First-principles data

Calculations on the (100) face of ordered Mg0.2Cd0.8O in I-4 (11.8 Å film) with HSE03 yield an EA of 5.5 eV. With DFT-r2SCAN, we obtain for the (11-20) face of WAlLaO6 in P312 (10.1 Å film) an EA of 4.1 eV. Calculations on the (001) face of ZrPbO3 in P21/c (11.3 Å film) with DFT-PBEsol yield an EA of 2.7 eV. Calculations on the (11-20) face of MnTlSbI6 in P312 (15.0 Å film) with DFT-HSE06 yield an EA of 3.6 eV. With r²SCAN+rVV10, we obtain for the (100) face of La2OSe2 in Cmc21 (6.2 Å film) an EA of 2.5 eV. With HSE12s, we obtain for the (010) face of ZnCsAs in C2/m (6.3 Å film) an EA of 2.7 eV. With optB88-vdW, we obtain for the (11-20) face of LaCaAsSe in R3m (8.6 Å film) an EA of 3.1 eV. With DFT-PBEsol, we obtain for the (100) face of Ga2InAs2Sb in I-4m2 (4.2 Å film) an EA of 4.1 eV. Calculations on the (010) face of ZnCa5O6 in C2/m (5.0 Å film) with HISS yield an EA of 1.3 eV. Calculations on the (100) face of SnPb4SSe4 in I4/m (19.1 Å film) with N12-SX yield an EA of 3.2 eV. Calculations on a neutral Se-on-In antisite (site 1 of 3) in a sheet of In7GaSe8 (32-atom cell) with r²SCAN+D3(BJ) (remark: doubtful) yield an EA of 5.5 eV. With DFT-PBEsol, we obtain for the (010) face of Ge3Se2Te in P21/m (4.0 Å film) an EA of 3.8 eV. Calculations on a sheet of Bi2Sb2S3Te3 with DFT-HSE06 yield an EA of 4.9 eV. With SCAN, we obtain for a 2D form of Sn3TiS2Se6 an EA of 5.9 eV. Calculations on the (11-20) face of ordered Cd0.75Hg0.25Te in P3m1 (4.6 Å film) with DFT-HSE06 yield an EA of 3.1 eV. Calculations on the (100) face of ordered Cd0.6Zn0.4Se0.4Te0.6 in Imm2 (8.7 Å film) with DFT-r2SCAN yield an EA of 3.8 eV. With PBEsol+D3(BJ), we obtain for the (110) face of BiIn2O5 in C2/c (10.0 Å film) (remark: doubtful: the cells may differ in a second way, such as a distortion that only some of them made, so their differences needn't come from the stated change) an EA of 5.5 eV. Calculations on the (100) face of HgCd2Te3 in Pmn21 (6.9 Å film) with HISS yield an EA of 3.6 eV. With DFT-PBEsol, we obtain for the (11-20) face of SnInBr3 in R3c (11.9 Å film) (remark: doubtful: the cells may differ in a second way, such as a distortion that only some of them made, so their differences needn't come from the stated change) an EA of 3.6 eV. Calculations on the (001) surface of ZnO in Pnma (7.8 Å film) with DFT (LDA) yield an EA of 4.4 eV. In experiments on ZnO (P63mc), the electron affinity is 4.2 eV (approximate value). Calculations on the (100) face of ordered In0.6Ga0.4Sb in I-4m2 (9.0 Å film) with DFT (LDA) yield an EA of 4.2 eV. With r²SCAN+D3(BJ)+SOC, we obtain for the (001) face of SnGe2 in I41/amd (4.5 Å film, hydrogen-capped) an EA of 2.8 eV. Calculations on the (11-20) face of Bi2ZnO6 in P-31m (10.9 Å film) with r²SCAN+D3(BJ) yield an EA of 7.1 eV. Calculations on a sheet of CrSeI in Pmmn (2 layers) with HSEsol yield an EA of 5.2 eV. Calculations on a 2D form of ordered Hf0.5Zr0.5S2 in C2/c (2 layers) with HSE06+D3 yield an EA of 5.1 eV. Calculations on a 2D form of ordered W0.5Mo0.5S1.5Te0.5 in Pm (2 layers) with r²SCAN+D3(BJ) yield an EA of 4.6 eV. Calculations on a 2D form of ZrTeHI in R3m (1 layer) with DFT (LDA) (remark: doubtful) yield an EA of 3.1 eV. Calculations on the (010) face of CaP4 in P21/c (5.2 Å film) with vdW-DF3-opt2 yield an EA of 4.7 eV. Calculations on the (11-20) face of corundum-type Ga2O3 (5.0 Å film) with DFT (LDA) yield an EA of 5.7 eV. In the lab, Ga2O3 (C2/m) shows an electron affinity of 4 eV. Calculations on the (110) face of Bi2Ni2ZrMg in I-42d (8.7 Å film) with DFT-r2SCAN yield an EA of 3.9 eV. Calculations on the (100) face of ordered In0.2Ga0.8P0.4As0.6 in I-4m2 (4.0 Å film) with DFT-r2SCAN yield an EA of 3.7 eV. Calculations on a 2D form of TeSe2 in R-3m (5 layers) with rVV10 yield an EA of 5.6 eV.